Simulation summary

tetragonal Ge1 Mg1 Ni1 in P4/nmm was studied in SG4, where its electronic density of states near the Fermi level (within about 0.2 eV) equals 0.581 states/eV per atom.
Within DFT-PBEsol, rhombohedral B6 Ga1 In2 in R-3m (remark: without LO-TO splitting) is found to have a highest-frequency Γ mode without LO–TO splitting of 771 cm-1.
tetragonal Hf1 Mg1 N2 in I4_1/amd was studied in DFT-r2SCAN, where its volume equals 11.1 A^3/atom.
MoGeO2 in C2/m (-2% biaxial strain in the (010) plane) was studied in DFT-HSE06, where its lowest q = 0 optical phonon frequency ν_opt (minus sign if imaginary) equals 75.80 cm-1.